{"compound": "titanium vanadium oxide TiVO₄", "space_group": "Cm", "method": "revTPSS", "net magnetic moment [μB/atom]": 0.17}
{"compound": "Li₂MnS₂O₈", "space_group": "P2₁/c", "method": "r2SCAN", "net magnetic moment [μB/atom]": 0.00}
{"compound": "manganese iron telluride MnFeTe₂", "space_group": "P3̄m1", "system": "-0.5% biaxial strain in the (0001) plane", "method": "PBE", "net magnetic moment [μB/atom]": 1.16}
{"compound": "cobalt vanadium silicide Co₂VSi", "space_group": "Fm3̄m", "method": "PBE", "net magnetic moment [μB/atom]": 0.74}
{"compound": "lanthanum titanium iron oxide La₂TiFeO₆", "space_group": "R3̄", "system": "+2% biaxial strain in the (0001) plane", "method": "PBE", "net magnetic moment [μB/atom]": 0.40}
{"compound": "NiBrI", "system": "sheet", "method": "HSE06", "net magnetic moment [μB/atom]": 0.67}
{"compound": "PtPdFe₂ intermetallic", "space_group": "C2/m", "method": "WC", "net magnetic moment [μB/atom]": 1.58}
{"compound": "Fe₂Pt₃Ni₃ intermetallic", "space_group": "P4mm", "system": "-1% uniaxial strain along [001]", "method": "PBE", "net magnetic moment [μB/atom]": 1.14}